First-principles data

[r2SCAN meta-GGA] orthorhombic GaHg6Li5 in Cmmm: computed VBM–CBM gap = 0.00 eV